Simulation summary

We ran PET-MAD-S 1.6 (machine-learned potential) on Ti₂VHfN₄ in Pmmm, no. 47 and found that its bulk modulus is 257 GPa.
When SnWV₆ in Pm-3, no. 200 is calculated with DFT-HSE06, the bulk modulus is 205 GPa.
When CrB-type VB in Cmcm is calculated with DFT-PBEsol, the bulk modulus is 289 GPa.
We ran MACE-MPA-0 (machine-learned potential) on Ti₃NbN₄ in Pmmm, no. 47 and found that its bulk modulus is 262 GPa.
When PbSnBeMgP₂As₂ in P1, no. 1 is calculated with DFT-PBEsol, the bulk modulus is 60 GPa.
We ran DFT-PBEsol on AgCdZr₆ in Pm-3, no. 200 and found that its bulk modulus is 108 GPa.
When Hf4GeC2S in P-6m2 is calculated with PET-OMat-S (machine-learned potential), the bulk modulus is 157 GPa.
We ran DFT-r2SCAN on WTa in Fd-3m, no. 227 and found that its bulk modulus is 260 GPa.
When CdHg2Zn2S5 in I-4m2 is calculated with MACE-MPA-0 (machine-learned potential), the bulk modulus is 57 GPa.
When TiZrGe2As2 in P4mm is calculated with DFT-r2SCAN, the bulk modulus is 119 GPa.
When Co₄LuYGe₄ in Cmmm, no. 65 is calculated with DFT-PBEsol, the bulk modulus is 146 GPa.
We ran SevenNet-l3i5 (machine-learned potential) on IrRh₂Co in I-4m2, no. 119 and found that its bulk modulus is 248 GPa.